First-principles data

Calculations on interstitial C at the Σ3 (111)[1-10] symmetric tilt grain boundary in CsCl-type RhAl (one solute atom per 0.61 nm²) with RPBE (remark: not checked against measurements) yield a segregation energy of the most favorable segregation site, with respect to an interstitial site in bulk RhAl (negative for binding) of -1.90 eV.